DFT results

Q: What does DFT (LDA) give for ordered Si0.25Ge0.75SSe (P1)?
A: The E_mix (ref. SiSSe and GeSSe, both P21/c) is 0.556 meV per atom.